When V_O + 1H defect complex in a-InGaZnO₄ (270 K/ps quench) (averaged across sites) is calculated with HSE06 + transition-state theory with r2SCAN prefactors (remark: a learned potential made the glass; not checked against measurements; in r2SCAN it would probably ionise first at some sites), the log10 of the hop rate (s⁻¹) for the lowest-barrier H jump between metal atoms, charge state +1, 100 °C is -6.0, the log10 of the hop rate (s⁻¹) for the lowest-barrier H jump between metal atoms, charge state +1, 250 °C is -0.4 and the log10 of the hop rate (s⁻¹) for the lowest-barrier H jump between metal atoms, charge state +1, 400 °C is 2.7.